First-principles data

revPBE gives tetragonal SnMg2SiN4 (I-4) a calculated band gap of 2.3 eV.

DFT-LDA gives a nanosheet of Bi2AsSb3Se4Te5 (remark: doubtful) an ionization potential (IP) of 5.2 eV.